With r2SCAN-L, we obtain for Cs4(CN)Br3 (space group Aem2) (element: C) a mean shielding of ¹³C of 8.9 ppm and a spread of ¹³C's shielding between its sites of 0 ppm.